BaSrBi in Imm2, -2.4% biaxial strain in the (100) plane by PBE => volume 41.8 Å³/atom
Mg₃In₂GeO₈ in No. 8 by PBEsol => mean distance from the Mg site to its first shell of neighbours 2.000 Å